Computed values

| Crystal | Case | Theory | Remark | Sn contribution to the conduction band minimum [%] | Minority-spin CBM minus majority-spin CBM [eV] |
|---|---|---|---|---|---|
| 2H-WSe2 (P63/mmc) with Sn on 4.17% of the W sites (6.7×10²⁰ cm⁻³) | bulk layered crystal, periodic array of neutral dopants, at the undoped r2SCAN+rVV10 lattice, site symmetry -6m2, no spin-orbit coupling | r²SCAN on r²SCAN+rVV10 geometries | not checked against measurements; another form is close in energy, and other methods may prefer it | 2.2 | 0.069 |